Simulation summary

Calculations on gaseous Fe(CO)4(CNMe) (name: tetracarbonyl(methyl isocyanide)iron) with r2SCAN-D4//ωB97X-D3(BJ) (remark: not checked against measurements; the double hybrid and the other functionals disagree) yield a vertical ionization energy of 7.85 eV, an IE_ad of 7.31 eV and an AEA to a weakly bound anionic complex of fragments of 0.96 eV.